{"formula": "pristine GaN(10-10)", "case": "recoil ejection of Ga from the surface, kick along the outward normal to the Ga atom, which has 3 Ga-N bonds to the surface and lies 0.26 Å below the highest atom, 0.99 nm² cell at 0 K, one trajectory after a recoil of 10.3 eV", "xc": "r2SCAN molecular dynamics", "restoring force on the gallium atom at t = 9.87 fs [eV/Å]": 3.68, "restoring force on the gallium atom at t = 21.14 fs [eV/Å]": 3.77, "restoring force on the gallium atom at t = 34.19 fs [eV/Å]": 1.88, "restoring force on the gallium atom at t = 46.35 fs [eV/Å]": 1.85, "restoring force on the gallium atom at t = 62.44 fs [eV/Å]": 1.84, "restoring force on the gallium atom at t = 79.28 fs [eV/Å]": 1.52}